First-principles data

| compound | symmetry | method | mean atomic volume [Å³/atom] |
|---|---|---|---|
| TiCu2Si2 | I4/mmm | r2SCAN+rVV10 | 13.3 |